Computed values

1. Ni2SiO4 [Fd-3m], Cr substituting for Si, 1 in 4: DD-RSH-CAM computed maximum bandgap in the neighbourhood of the Fermi energy 4.261 eV, computed HOMO-LUMO gap 4.261 eV, total spin moment ms of the cell 18 Bohr magnetons, largest single-site spin moment (m_max) 1.868 Bohr magnetons
2. Cs₂Li₂TiO₄ [P-1, triclinic], neutral vacancy on the O sublattice (V_O) (site 3 of 4), 36-atom simulation cell: DD-r²SCANH (remark: doubtful) computed maximum bandgap in the neighbourhood of the Fermi energy 3.413 eV
3. SrPd2InSi [P4/nmm], (100) surface, 8.7 Å film: DFT-r2SCAN mean nearest-neighbour (NN) spacing 2.622 Å, film thickness t from the outermost nuclear positions 6.854 Å, shortest interatomic distance d_min 2.356 Å
4. Hf₂ZrVN₄(11-20) [R3m, rhombohedral], t_film = 4.7 Å: DFT-HSE06 (remark: doubtful: it includes the strain energy of another functional's geometry) surface energy γ 2.67 J/m^2